DFT results

crystal  system  functional  QTAIM atomic charge of Ge in the ground state [e]  change in Ge Bader charge relative to the perfect crystal [e]
Ge  P at a substitutional site adjacent to interstitial F (P_Ge–F_i), at the measured lattice, charge 0, atom: Ge with 1 F at 2.06 Å, 3 Ge at 2.46 Å and 1 P at 2.62 Å, 2.1 Å from the defect  r2SCAN meta-GGA  0.41  0.41